First-principles data

derived from r²SCAN and from the RPA on formation and cohesion (on r²SCAN's orbitals) predicts that In3O4 [Fd-3m] has a random-phase approximation energy of formation relative to the DFT value of 0.007 eV/atom. r²SCAN+U predicts that Mg3VO4 [P2/c] has a bulk elastic modulus of 171 GPa. r²SCAN gives YZrFe4 [F-43m] an E_f of -0.08 eV/atom. the RPA on formation and cohesion (on r²SCAN's orbitals) predicts that Ti2GaC MAX phase (remark: from hcp Ti) has an E_f (RPA) of -0.80 eV/atom. r²SCAN predicts that LuRuGe (10-12) [P-62m] has a surface energy σ of 1.97 J/m2. r²SCAN gives LaNb7O12 [P21/c] an E_f of -2.80 eV/atom. PBEsol with the coupling to phonons gives Nb5Ge4 [Pnma] a linear specific heat coefficient of 22.46 mJ/(mol K²). r²SCAN predicts that orthorhombic LaInO3 (001) [Pnma] has a surface energy σ of 1.23 J/m2. diffusion Monte Carlo on cohesion (with LDA's fixed nodes, against r²SCAN) predicts that C6H12PN3 [R3m] has a ΔE_coh (DMC − DFT) of 0.04 eV/atom. HSE gives Bi13O20 [I23] (remark: the magnetic order is undecided) a net spin moment of 0.03 μB per atom. G0W0's levels and their symmetry (from r²SCAN, with HSE06's spin-orbit coupling) gives Ag2MgSnTe4 [I-42m] (start: r²SCAN) a G₀W₀ margin of the topological class of 0.78 eV and a signed inversion gap at the G0W0 level (negative when bands are inverted) of 0.78 eV. r²SCAN+U gives spinel CoCr2O4 an elastic shear modulus of 83 GPa and a tensile modulus of 217 GPa. G₀W₀@r²SCAN, before the exciton gives Sc2Ti2O7 [C2/m] a calculated G0W0 band gap without excitonic effects of 5.97 eV. r²SCAN gives SrRhSiN [P4/nmm] a volume of 16.8 Å3/atom. r²SCAN+DMFT at 600 K with a fixed double counting, paramagnetic gives η-carbide-type W3Co3N (double counting: fixed, kelvin: 600) an energy gap from paramagnetic DMFT of 0.0 eV and a DMFT mass renormalization of 1.34. r²SCAN predicts that KGa3 [I-4m2] has a bulk elastic modulus of 39 GPa. r²SCAN+rVV10 gives Sr4Bi2O [I4mm] a net spin moment of 0.00 μB per atom. the Wannier-Mott model (on r²SCAN's masses and permittivity) gives InTeS [P21/c] (remark: by the Wannier-Mott model) a calculated exciton binding energy included in the optical gap of 0.03 eV. r²SCAN+U gives In3CrF6 (01-12) [R-3] a surface energy σ of 0.14 J/m2. HSE gives LiAsTeO6 [P-31c] a calculated minimum direct band gap of 4.91 eV. r²SCAN predicts that RbNaPbO3 (201) [Cmcm] has a surface energy σ of 0.55 J/m2. r²SCAN predicts that CdAs2 [I4122] has a net spin moment of 0.00 μB per atom. r²SCAN gives Lu3Ru [Pnma] a bulk elastic modulus of 73 GPa. r²SCAN predicts that Hf6FeGa2 [P-62m] has a site magnetic moment (max.) of 1.31 Bohr magnetons, a μ_0M_s of 0.00 T, an absolute spin polarisation at the Fermi level of 0.00 % and an energy gain of the FM state over the most stable alternative spin configuration of -14 meV per magnetic atom. AFQMC on cohesion (with the RPA's size correction) predicts that CuGaSnS4 [I-4] has a cohesive energy from auxiliary-field quantum Monte Carlo of 3.78 eV/atom and a fraction of the cohesive energy due to electron correlation of 46 %. r²SCAN gives Ag3PSe4 [Pmn21] an E_f of -0.16 eV/atom. r²SCAN predicts that La2Si3O9 [P63/m] has a r2SCAN high-frequency relative permittivity of 3.02. the RPA on formation and cohesion (on r²SCAN's orbitals) predicts that stannite Cu2CdGeSe4 has a cohesive energy E_coh from ACFDT-RPA of 3.04 eV/atom and an E_f (RPA) of -0.43 eV/atom. AFQMC on cohesion (against r²SCAN) predicts that CdAs2O6 [P-31m] has a change in cohesive energy on going from DFT to auxiliary-field QMC of 0.05 eV/atom. r²SCAN gives BiCrTeO6 (0001) [P-31c] a surface energy σ of 0.78 J/m2. r²SCAN gives LiSi3P3 [Pbam] a bulk elastic modulus of 38 GPa. r²SCAN+rVV10 predicts that the (110) surface of antifluorite Li2S [Fm-3m] has a surface energy σ of 0.63 J/m2.